With transition-state theory on HSE06-D3(BJ)//r2SCAN+rVV10, we obtain for the etch step (*O)3Si(OH) + H2O(g) → (*O)2Si(OH)2 + *OH (H2O breaking the Si-O back bond) on α-cristobalite SiO<sub>2</sub>(101) surface with 4.9 NH<sub>2</sub> groups per nm² (in-plane cell area of 1.63 nm²) (remark: r2SCAN+rVV10 missed its lab check on barriers; a higher saddle may lie on the way; the surface is metastable, as it has a lower form) a log10 of the reaction rate per free site in s⁻¹ from the gas phase at 1 Torr and 25 °C of -19.2, a log10 of the reaction rate per free site in s⁻¹ from the gas phase at 1 Torr and 250 °C of -10.2, a log10 of the reaction rate per free site in s⁻¹ from the gas phase at 1 Torr and 600 °C of -5.3, a log10 of the elementary-step rate constant in s⁻¹ from the adsorbed state at T = 25 °C of -16.4, a log10 of the elementary-step rate constant in s⁻¹ from the adsorbed state at T = 250 °C of -3.9 and a log10 of the elementary-step rate constant in s⁻¹ from the adsorbed state at T = 600 °C of 2.8.